DFT results

With harmonic transition-state theory on r2SCAN+rVV10//rev-vdW-DF2, we obtain for the reaction Ru(CO)4* → Ru(CO)3* + CO* on Ru(0001) precovered with 9.8 H per nm² (1.02 nm² cell) (remark: the same calculation in rev-vdW-DF2 missed its lab check on clean surfaces' barriers; a ligand is bound by another atom than usual; it may split as it lands; may be too fast, as any rise to the separated fragments isn't counted) a log10(k_1/s⁻¹), forward step, T = 200 °C of 11.2, a log10(k_1/s⁻¹), forward step, T = 300 °C of 11.6 and a log10(k_1/s⁻¹), forward step, T = 400 °C of 11.9.